First-principles data

crystal, symmetry, system, functional, remark, result
In4Mg5Pd4, I4/m, -, DFT-r2SCAN, -, a 12.19 angstrom; unit-cell edge length c 3.459 angstrom; volumetric mass density 6.506 g/cm^3; average distance from each atom to its closest neighbor 2.720 angstrom; shortest interatomic distance d_min 2.709 angstrom
ordered Ge1.5SnSi0.5N4, Pm, "antimony dopant on a tin site (Sb_Sn) (site 1 of 2), 1 out of 4", DFT-PBEsol, "doubtful: the moment doesn't fit the electron count, so bands are partly filled on this k-mesh", total spin magnetic moment of the cell 0.777 μB; max. atomic spin moment ms 0.180 μB
TaNb6Mo2, C2/m, -, DFT-r2SCAN, -, a 10.41 angstrom; unit-cell edge length b 3.252 angstrom; unit-cell edge length c 9.845 angstrom; volumetric mass density 9.854 g/cm^3; average distance from each atom to its closest neighbor 2.779 angstrom; interaxial angle β in the conventional cell 109.8 degrees
La7BiSb2N2, I4/mmm, "F substituting for N, 25% F", DFT-HSE06, -, density of states within about 0.4 eV of the Fermi energy 0.676 states/eV per atom
ordered SnPtS0.5Se3.5, P1, "neutral platinum vacancy (V_Pt) (next to 6 Se), supercell of 36 atoms", evGW0@r2SCAN, -, computed largest Eg near the Fermi energy 1.061 eV; computed occupied-unoccupied gap 1.061 eV
Mg2Sc2Ir4B, I4/mmm, -, DFT-HSE06, doubtful: it includes the strain energy of another functional's geometry, formation energy per atom -0.81 eV atom⁻¹
AuLaN, P4/nmm, -, PET-OMat-S (machine-learned potential), -, lowest zone-center optical phonon frequency (negative if imaginary) 54.25 cm-1
NiCu5, P-3m1, -, HISS, -, computed Eg 0.00 eV
Rb2LiTiCl6, P-3m1, "neutral Rb interstitial, 30-atom cell", DFT (LDA), -, total spin magnetic moment of the cell 4 μB; max. atomic spin moment ms 1.148 μB
Au5In2Sb2(0001) slab, P-3m1, 13.6 Å thick film, DFT-PBEsol, -, surface energy σ 1.03 J/m²
diantimony trisulfide, -, "neutral antimony vacancy (V_Sb) (site 2 of 2) in a sheet, 30-atom simulation cell, S-rich chemical potentials", DFT-HSE06, doubtful: it includes the strain energy of another functional's geometry, E_form 1.57 eV
S10Sn4Zr, C2/m, "free-standing 2D crystal, 1L", HISS, -, computed Eg 2.22 eV